Simulation summary

Cs2GeCl2At2 (I4/mmm), with the lattice vectors of Cs2SnCl2At2 by r2SCAN -> electron effective mass 0.35 mₑ
Tl2MnF4 (I4/mmm) by r2SCAN -> electron effective mass 0.46 mₑ
magnesium scandium sulfide (MgSc2S4) (R-3m), with the lattice vectors of MgAl2S4 by r2SCAN+D3(BJ) (remark: doubtful) -> electron effective mass 4.37 mₑ
ReLaRb2N4 (I-4) by r2SCAN -> electron effective mass 0.70 mₑ
GdCuSTe (R-3m), +1% uniaxial strain along [0001], other dimensions held by PBEsol (remark: doubtful) -> electron effective mass 7.61 mₑ
TlC4O2F2 (P-1), +1.5% strain along [010], no Poisson relaxation by PBEsol -> electron effective mass 1.45 mₑ
Al3In4As4P3 (R3m), pressure: 6 GPa by PBEsol -> electron effective mass 0.36 mₑ
C2N2Se3 (Pnma), pressure: 1 GPa by r2SCAN+D4 -> electron effective mass 0.66 mₑ
TlLaS2 (R-3m) by r2SCAN -> electron effective mass 1.05 mₑ
SbAs5S3Se6 (Cm), +3% strain along [100], no Poisson relaxation by r2SCAN+D3(BJ) -> electron effective mass 0.19 mₑ
B6AlPSb6 (Imm2) by HSE06 -> electron effective mass 0.32 mₑ
silver thioarsenate (Ag3AsS4) (Pmn2_1), pressure: 1 GPa by r2SCAN -> electron effective mass 0.21 mₑ
Sc2CaTe4 (I422) by PBEsol -> electron effective mass 0.95 mₑ
BiPbSe2F (P4/nmm) by r2SCAN -> electron effective mass 0.19 mₑ
Mo2ZrSe8 (P-3m1) by optB88-vdW (remark: doubtful: the gap is so narrow that the bands may be inverted) -> electron effective mass 0.76 mₑ
alpha-tungsten hexachloride by rev-vdW-DF2 (remark: doubtful) -> electron effective mass 1.01 mₑ
Be3HgS4 (P-43m) by r2SCAN -> electron effective mass 0.22 mₑ
Sc3IrO6 (R-3), +0.5% biaxial strain in the (0001) plane by r2SCAN (remark: doubtful) -> electron effective mass 2.52 mₑ
CdPb3SSe3 (Imm2), [100] axis strained uniaxially by +2% by HSE06 -> electron effective mass 0.18 mₑ
Cd2CaS3 (C2/m), with the lattice vectors of CaMg2S3 by HSE06 -> electron effective mass 0.42 mₑ
K3TeO4F (P-43m) by HSE06 -> electron effective mass 0.69 mₑ
paraelectric thiourea (CH4N2S), [001] axis strained uniaxially by -1.2% by r2SCAN+D3(BJ) -> electron effective mass 1.48 mₑ
zirconium titanate (ZrTiO4) (P2/c), -3% isotropic strain within the (010) plane by PBEsol -> electron effective mass 1.85 mₑ
Ag6AsPS8 (Pm) by r2SCAN -> electron effective mass 0.24 mₑ